compound; space group; theory; calculated energy difference ΔE_g between the smallest direct and fundamental band gaps in TASK [eV]
ZnCsCl₃; P6₃/mmc, No. 194; TASK; 0.07
Li2Al3AsO8; R-3m; TASK; 0.00